Calculated properties

formula; symmetry; method; r2SCAN gap with the coupling [eV]
RhBr3; P-31c, trigonal; r2SCAN with spin–orbit coupling; 1.52
CaAgSeI; R-3m; r2SCAN with spin–orbit coupling; 1.91